Computed values

wz-AlN with a cation-site Fe concentration of 4.17%, σ = 0, single SQS configuration, Al46Fe2N48; HSE06 (remark: this method missed its lab check); calculated band gap (counting any defect levels): 3.8 eV
AlN in the flat-layer P6_3/mmc-type hexagonal structure (planarity imposed), with Ca on 4.17% and Ti on 4.17% of cation sites, σ = 0, single SQS configuration, Al44Ca2Ti2N48; r²SCAN+rVV10 (remark: the same calculation in HSE06 missed its lab check); calculated band gap (counting any defect levels): 2.0 eV
polar orthorhombic (Pca21) ZrO2 with Ce on 6.25% of the cation sites, (111)-oriented film at 0% epitaxial strain, biaxial, one Zr30Ce2O64 special quasirandom structure, uniform switching through the t-phase; HSE06 on r²SCAN+rVV10 geometries; calculated band gap (at the transition state): 4.2 eV
ZrO2, tetragonal, S.G. P42/nmc, cation sites 6.25% Y and 6.25% Ta, Zr28Y2Ta2O64 SQS supercell, one configuration, matched to the polar phase's (001) plane at 0% biaxial strain, own lowest-energy orientation; HSE06 on r²SCAN+rVV10 geometries (remark: not checked against measurements); calculated band gap (counting any defect levels): 5.6 eV
tetragonal (P42/nmc) HfO2 with Si on 3.12% of the cation sites, stress-free, one quasi-random Hf31SiO64 cell; HSE06 (remark: not checked against measurements; the tetragonal cell is distorted, and is tetragonal only on average); calculated band gap (counting any defect levels): 6.1 eV
P42/nmc tetragonal Hf0.5Zr0.5O2, Ga on 12.5% of cation sites, compensating O vacancies on 3.12% of O sites, Hf14Zr14Ga4O62 SQS supercell, one configuration, matched to the polar phase's (111) plane at 0% biaxial strain, own lowest-energy orientation; r²SCAN+rVV10 (remark: not checked against measurements; the tetragonal cell is distorted, and is tetragonal only on average); calculated band gap (counting any defect levels): 4.2 eV
B-doped layered hexagonal Al0.67Sc0.33N (16.7% of cation sites, layers held flat), in-plane lattice fixed to that of wurtzite (0001) at -3% biaxial strain, one Al24Sc16B8N48 special quasirandom structure; HSE06 on r²SCAN+rVV10 geometries (remark: this method missed its lab check); calculated band gap (counting any defect levels): 3.6 eV
ilmenite polymorph of CdSnO3, space group R-3, zero stress; HSE06 on r²SCAN+rVV10 geometries (remark: not checked against measurements; the ilmenite-type cell's phonons weren't tested); calculated band gap: 2.9 eV
TiO2 with a rutile-type crystal structure, (001) film, 0% epitaxial strain, P42/mnm structure; DD-PBE0 on r²SCAN+rVV10 geometries (remark: not checked against measurements); calculated band gap: 3.0 eV
Si-doped rutile TiO2 (1 Si replacing Ti in 8 formula units), space group C2/m, zero stress; PBEsol (remark: not checked against measurements); calculated band gap: 1.9 eV
non-polar orthorhombic (Pbcn) HfO2 with Ti on 3.12% of the cation sites, stress-free, one quasi-random Hf31TiO64 cell; r2SCAN (remark: not checked against measurements); calculated band gap (counting any defect levels): 4.0 eV
GaN in the flat-layer P6_3/mmc-type hexagonal structure (planarity imposed), with Zn on 16.7% and Ti on 16.7% of cation sites, σ = 0, single SQS configuration, Ga32Zn8Ti8N48; PBEsol (remark: the same calculation in HSE06 missed its lab check); calculated band gap (counting any defect levels): 0.8 eV
(La, Ta) co-doped anatase TiO2 (1 La_Ti + 1 Ta_Ti in 8 f.u.), lowest in energy of the arrangements tried, cell shape and volume relaxed, space group P1; HSE06 on r²SCAN+rVV10 geometries (remark: not checked against measurements); calculated band gap: 3.8 eV
Hf0.5Zr0.5O2:Lu,Nb (12.5 and 12.5 cat%, respectively) in the monoclinic P21/c phase, σ = 0, single SQS configuration, Hf12Zr12Lu4Nb4O64; HSE06 on r²SCAN+rVV10 geometries (remark: not checked against measurements); calculated band gap (counting any defect levels): 4.3 eV
tetragonal (P42/nmc) HfO2 with Mg on 6.25% of the cation sites and compensating vacancies on 3.12% of the O sites, clamped to the polar phase's (001) plane at +2% biaxial strain, in its own lowest orientation, one quasi-random Hf30Mg2O62 cell; HSE06 on r²SCAN+rVV10 geometries (remark: not checked against measurements; the tetragonal cell is distorted, and is tetragonal only on average); calculated band gap (counting any defect levels): 5.9 eV
Ga/Ta-codoped ZrO2 in the antipolar Pbca phase, 3.12 cation% Ga and 3.12 cation% Ta, σ = 0, single SQS configuration, Zr30GaTaO64; HSE06 on r²SCAN+rVV10 geometries (remark: not checked against measurements); calculated band gap (counting any defect levels): 5.2 eV
Ba-doped SrTiO3 perovskite (4 Ba replacing Sr per 8 f.u.), one quasi-random cell, stress-free, space group Cc; DD-PBE0 on r²SCAN+rVV10 geometries (remark: not checked against measurements); calculated band gap: 3.6 eV
polar orthorhombic (Pca2_1) Hf0.5Zr0.5O2, Sc on 6.25% of cation sites, compensating O vacancies on 1.56% of O sites, uncompensated O vacancies on 1.56% of O sites, σ = 0, single SQS configuration, Hf15Zr15Sc2O62; LDA (remark: not checked against measurements); calculated band gap (counting any defect levels): 1.2 eV
polar orthorhombic (Pca21) Hf0.5Zr0.5O2 with La on 12.5% of the cation sites and F on 6.25% of the anion sites, stress-free, one quasi-random Hf14Zr14La4O60F4 cell; HSE06 on r²SCAN+rVV10 geometries (remark: not checked against measurements); calculated band gap (counting any defect levels): 5.6 eV
zinc-blende-type GaN alloyed with Mg and Ta at cation fractions of 25% and 12.5%, respectively, σ = 0, single SQS configuration, Ga30Mg12Ta6N48; HSE06 on r²SCAN+rVV10 geometries (remark: this method missed its lab check); calculated band gap (counting any defect levels): 2.4 eV
zinc blende ZnO with Mg on 8.33% of the cation sites, stress-free, one quasi-random Zn44Mg4O48 cell; HSE06 on r²SCAN+rVV10 geometries (remark: this method missed its lab check); calculated band gap (counting any defect levels): 2.6 eV
wurtzite Al0.75Sc0.25N with Mg on 12.5% of the cation sites and compensating vacancies on 4.17% of the N sites, stress-free, one quasi-random Al30Sc12Mg6N46 cell; r²SCAN+rVV10 (remark: the same calculation in HSE06 missed its lab check); calculated band gap (counting any defect levels): 1.7 eV
wz-AlN with a cation-site Dy concentration of 16.7%, fully relaxed, one Al40Dy8N48 SQS, lowest unconstrained polarization switching pathway found for 48 f.u.; HSE06 on r²SCAN+rVV10 geometries (remark: 4f levels left out); calculated band gap (at the transition state): 4.2 eV
B3-type AlN with Lu at 8.33% cation-site occupancy, σ = 0, single SQS configuration, Al44Lu4N48; r2SCAN (remark: the same calculation in HSE06 missed its lab check); calculated band gap (counting any defect levels): 3.7 eV
Pbca-phase ZrO2:Al (Al on 6.25% of cation sites) with compensating vacancies on 1.56% and further uncompensated vacancies on 3.12% of O sites, σ = 0, single SQS configuration, Zr30Al2O61; HSE06 on r²SCAN+rVV10 geometries (remark: not checked against measurements); calculated band gap (counting any defect levels): 2.0 eV
HfO2 in the non-polar Pbcn phase with Mo substituting on 6.25% of cation sites and cation vacancies on 3.12% of cation sites compensating the charge, σ = 0, single SQS configuration, Hf29Mo2O64; PBEsol (remark: not checked against measurements); calculated band gap (counting any defect levels): 2.3 eV
scandium-doped HfO2 in the polar Pca2_1 phase, Sc on 12.5% of cation sites with compensating V_O on 3.12% of O sites, zero stress, one Hf28Sc4O62 SQS supercell, coherent switching path through the t-phase; HSE06 on r²SCAN+rVV10 geometries; calculated band gap (at the transition state): 5.5 eV
Ge-doped antipolar orthorhombic Pbca Hf0.5Zr0.5O2 with 6.25% of the cation sites occupied by Ge, σ = 0, single SQS configuration, Hf15Zr15Ge2O64; r²SCAN+rVV10 (remark: not checked against measurements); calculated band gap (counting any defect levels): 4.0 eV
antipolar orthorhombic Pbca HfO2 with an uncompensated oxygen-vacancy concentration of 6.25% of O sites, σ = 0, Hf32O60 supercell; HSE06 on r²SCAN+rVV10 geometries (remark: not checked against measurements); calculated band gap (counting any defect levels): 1.7 eV
a 5-layer stack of GaS in AbbA CaaC AbbA CaaC AbbA stacking, sites lettered from the bottom, anions in capitals; HSE06 on r²SCAN+rVV10 geometries (remark: not checked against measurements); calculated band gap: 2.5 eV
boron-doped Hf0.5Zr0.5O2 in the polar Pca2_1 phase, B on 6.25% of cation sites with compensating V_O on 1.56% of O sites, zero stress, one Hf15Zr15B2O63 SQS supercell, coherent switching path through the t-phase; HSE06 on r²SCAN+rVV10 geometries (remark: the tetragonal structure is distorted); calculated band gap (at the transition state): 5.7 eV
ilmenite polymorph of LaGaO3, space group R-3, zero stress; HSE06 on r²SCAN+rVV10 geometries (remark: not checked against measurements; the ilmenite-type cell is probably only metastable; the ilmenite-type cell's phonons weren't tested); calculated band gap: 5.4 eV